When a surface W atom (bonded to O and 10 W, and to N of the adsorbate; 1.0 Å below the adsorbate-free surface's top heavy atom) beside the adsorbed product of the step SiH3(NiPr2) → SiH3* + NiPr2* on W(110), with half a layer of O in threefold hollows (2×1) (coverage 0.88 per nm²) is calculated with r2SCAN ΔSCF on r2SCAN+rVV10 geometries (remark: its lab check passed, but had no case like this; the product may have lower forms), the core-level W 4f7/2 binding energy (from the Fermi level, calibrated to one measured line) is 31.73 eV, the core-level W 4f7/2 binding-energy shift (relative to the substrate's own line) is 0.34 eV, the initial-state part of the W 4f7/2 shift (relative to the substrate's own line) is 0.44 eV and the final-state (screening) part of the W 4f7/2 shift (relative to the substrate's own line) is -0.10 eV.